{"compound": "IrNO2F6", "space_group": "Cmmm", "method": "HSE06+D3", "mean atomic volume [A^3/atom]": 14}
{"compound": "CrW2NbN2", "space_group": "P4mm", "method": "PBEsol", "mean atomic volume [A^3/atom]": 11}